With r2SCAN shifted to the HSE06 gap, we obtain for avogadrite (KBF4) (space group Pnma) a long-wavelength index of refraction of 1.35, a high-frequency dielectric constant of 1.83, an index of refraction n for 589 nm light of 1.36, a double refraction at long wavelengths of 0.003, a birefringence at a wavelength of 589 nm of 0.003 and an Abbe number V_d of 160. When KBF4 (Pnma) is measured, the refractive index is 1.3 (avogadrite, at 589 nm) and the size of the birefringence is 0.001.

With r²SCAN, we obtain for Pd6CuSn2 (space group P4_2/mnm) an E_form of -0.44 eV per atom.

Calculations on GeSb3Te6 (space group P21/m) with r2SCAN+rVV10 yield a nearest-neighbour Ge–Te distance of 2.72 Å and a nearest-neighbour Sb–Te distance of 2.85 Å.

Calculations on CuAl (space group P2_13) with r²SCAN (remark: elastically unstable) yield a mass per unit volume of 5.64 g cm⁻³. In experiments on CuAl (η, C2/m), the density is 5.31 g/cm³.

Calculations on V2CrRh9 (space group P4/mmm) with r²SCAN yield a mean net atomic charge of V from Bader analysis of 1.29 e, a mean net atomic charge of Cr from Bader analysis of 1.01 e and a mean net atomic charge of Rh from Bader analysis of -0.40 e.

Calculations on BaRhAgSn2 (space group I-4m2) with r²SCAN yield a Fermi-level DOS projected onto Ba 5d orbitals (per eV per Ba atom) of 0.69, a Fermi-level DOS projected onto Rh 4d orbitals (per eV per Rh atom) of 1.10, a Fermi-level DOS projected onto Ag 4d orbitals (per eV per Ag atom) of 0.099, a Fermi-level DOS projected onto Sn 5s orbitals (per eV per Sn atom) of 0.064 and a Fermi-level DOS projected onto Sn 5p orbitals (per eV per Sn atom) of 0.66.

With r²SCAN, we obtain for MgTi4Ir5 (space group P4/mmm) a real permittivity ε′ at 633 nm of 12 and an ε_2 at 633 nm of 23.

Calculations on LaCo2PN (space group Cmcm) with r²SCAN yield a nearest-neighbour Co–N distance of 1.94 Å, a nearest-neighbour Co–P distance of 2.32 Å and a nearest-neighbour La–N distance of 2.55 Å.

With r²SCAN, we obtain for HgSnF6 (space group R-3) a fluorine 2p occupation number per atom of 5.6 and an occupied F 2p band centre relative to the VBM of -2.04 eV.

With r2SCAN+rVV10, we obtain for C9H12ClN (space group P-1) an electron band mass of 14.00 m0.

Calculations on RbCuPu2Se4 (space group Cmcm) with r2SCAN+rVV10 yield a net magnetization of 0.00 μB per atom.

Calculations on Ti2TaZn (space group P4/mmm) with r²SCAN yield a mean atomic volume of 16.8 A^3/atom.

With r2SCAN+rVV10, we obtain for Cs2VAs2 (space group Ibam) a mean atomic volume of 35.2 A^3/atom.

With r²SCAN, we obtain for Sr2ScSbO6 (space group I4/m) a mass per unit volume of 5.58 g cm⁻³. Experiment gives Sr2ScSbO6 (tetragonal) a density of 5.49 g/cm³.

With r2SCAN shifted to the HSE06 gap, we obtain for NaDySiO4 (space group Pnma) a n (E ∥ a, λ = 589 nm) of 1.70, an index of refraction for b-polarized light (589 nm) of 1.68 and a n (E ∥ c, λ = 589 nm) of 1.67.

With r²SCAN, we obtain for LiTlCdO3 (space group P2_1/m) an electron band mass of 0.25 m0.

With r2SCAN+U+rVV10, we obtain for NbMoBr6Cl4 (space group P1) a density-of-states mass of conduction electrons of 3.1 m0, a N_c at 300 K of 1.4e+20 per cm³, a gap to the next-higher conduction band in the same spin channel of 0.19 eV, a separation between E_c↑ and E_c↓ of 0.87 eV, a m_h of 7.4 m0 and a m_dh* of 4.8 m0.

With r²SCAN, we obtain for Mg2Pd8Ag (space group C2/m) a principal component of the electric field gradient at the magnesium site of -0.32 ×10²¹ V/m², a Mg quadrupolar asymmetry parameter η_Q of 0.90, a magnitude of the Mg quadrupole coupling constant of 1.52 MHz, a Mg NQR frequency ν_NQR (highest line) of 0.409 MHz, a principal component of the electric field gradient at the silver site of -0.59 ×10²¹ V/m² and an Ag quadrupolar asymmetry parameter η_Q of 0.49.

With r²SCAN, we obtain for MgTaRu2 (space group P4/mmm) a tantalum 5d occupation number per atom of 3.8, a DOS-weighted average of E − E_F over occupied Ta 5d states of -3.00 eV, a ruthenium 4d occupation number per atom of 7.6 and a DOS-weighted average of E − E_F over occupied Ru 4d states of -2.13 eV.

With r2SCAN+rVV10, we obtain for CsRbZn2As2 (space group P-3m1) a mean net atomic charge of Cs from Bader analysis of 0.72 e, a mean net atomic charge of Rb from Bader analysis of 0.74 e, a mean net atomic charge of Zn from Bader analysis of 0.37 e and a mean net atomic charge of As from Bader analysis of -1.10 e.

Calculations on PtTeI2 (space group P21/m) with HSE06 yield a calculated minimum vertical gap between the valence and conduction bands of 0.93 eV and a calculated band gap including spin-orbit coupling of 0.00 eV.

With r2SCAN+rVV10, we obtain for Na2Tl2OBr2 (space group I4/mmm) a density-of-states mass of conduction electrons of 1.5 m0, a N_c at 300 K of 4.6e+19 per cm³, an energy separation to the next conduction band of 0.12 eV, a m_h of 4.7 m0, a m_dh* of 7.6 m0 and a VB effective density of states at 300 K of 5.3e+20 per cm³.

Calculations on Mg14GaSb (space group P-6m2) with r²SCAN yield an average Bader volume per Mg atom of 12.7 Å³, an average Bader volume per Ga atom of 47.1 Å³ and an average Bader volume per Sb atom of 51.0 Å³.

Calculations on FeIr6Ga5 (space group Immm) with r²SCAN yield a worst-axis resistivity scaling figure of merit ρ_0 × λ of 28.8 ×10⁻¹⁶ Ω m² and a current spin polarisation P of 76 %.

Calculations on NiCo2Se6 (space group C2/m) with r2SCAN+rVV10 yield a reflection dip wavelength λ_dip of 620 nm and a R_min at the reflectivity dip of 48 %.

With r²SCAN, we obtain for Sr6CaMg5 (space group Cmmm) an imaginary part of the dielectric constant due to interband transitions at 0.5 eV of 74, an imaginary part of the dielectric constant due to interband transitions at 0.75 eV of 35, an imaginary part of the dielectric constant due to interband transitions at 1 eV of 18, an imaginary part of the dielectric constant due to interband transitions at 1.25 eV of 12, an imaginary part of the dielectric constant due to interband transitions at 1.5 eV of 8.2 and an imaginary part of the dielectric constant due to interband transitions at 2 eV of 7.3.

With r2SCAN+rVV10, we obtain for Cs2TiS3 (space group Cmcm) an E_form of -1.66 eV per atom.

With r²SCAN, we obtain for Fr2TlCuF6 (space group Fm-3m) a nearest-neighbour Cu–F distance of 1.92 Å, a nearest-neighbour Tl–F distance of 2.65 Å and a nearest-neighbour Fr–F distance of 3.25 Å.

Calculations on CuHg2GaSe4 (space group I-42m) with HSE06+SOC yield a minimum electron effective mass m*_e,min over all directions of 0.053 m0, a maximum electron effective mass m*_e,max over all directions of 0.072 m0, a density-of-states mass of conduction electrons of 0.053 m0, a N_c at 300 K of 3e+17 per cm³, a m_h of 0.58 m0 and a m_h* in the lightest direction of 0.51 m0.

With r2SCAN+U shifted to the HSE06 gap, we obtain for CdV2O(PO4)2 (space group Pnma) a n (E ∥ a, λ = 589 nm) of 1.90, an index of refraction for b-polarized light (589 nm) of 1.99 and a n (E ∥ c, λ = 589 nm) of 1.86.

With HSE06, we obtain for Tl3SmHo2S6 (space group C2/m) (remark: 4f levels left out) a calculated E_g of 2.10 eV.

With r²SCAN, we obtain for Sr2IrInC (space group P4/mmm) an iridium 5d occupation number per atom of 7.9, a DOS-weighted average of E − E_F over occupied Ir 5d states of -2.60 eV, an indium 5s occupation number per atom of 1.6, a DOS-weighted average of E − E_F over occupied In 5s states of -5.43 eV, an indium 5p occupation number per atom of 2.5 and a DOS-weighted average of E − E_F over occupied In 5p states of -1.39 eV.